compound; system; theory; remark; result
Zr-substituted R3m InGaZnO4 (Zn-site fraction 4%, dopant density 4.9×10²⁰ cm⁻³); Ga and Zn ordered into separate layers, periodic impurities in the neutral charge state, lattice vectors from r2SCAN before doping, SOC off; DFT-r2SCAN; not checked against measurements; dopant scattering potential for electrons (rms matrix element times cell volume, between states 0.50 Å⁻¹ apart and 0.80 eV from the band edge) 52 eV Å³
clean Si0.5Ge0.5(001)-2×1; band of the bend of SiH bonded to two Ge and Si (2 modes per cell) at the reacting site after the step Si2H6(g) → Si2H5* + H* (at the two atoms of one dimer (bare Si and bare Si)), 2.5 nm² cell; DFT-PBEsol; the product may have lower forms; harmonic wavenumber (intensity-weighted mean) 575 cm-1
gas-phase protonolysis of CpRh(butadiene) by CH3SH, giving Rh(CH2CHCHCH2)(CH3S) and CpH; -; CCSD(T)//ωB97X-D3(BJ); the same calculation in ωB97M-V missed its lab check on transition metals' reaction enthalpies; reaction enthalpy at 298 K 131.4 kJ/mol
OH-covered a-Ta2O5 with 4.7 OH sites per nm²; "reaction O-TiCl3* + H2O → O-TiCl2(OH)* + HCl (co-reactant's ligand exchange; following O-H* + TiCl4 → O-TiCl3* + HCl; the grafted Ti is bonded to two O and one OH of the surface), 1.27 nm² supercell"; r2SCAN+rVV10; one patch of a glass that a learned potential made; length of the new Ti-O bond in the product 1.79 Å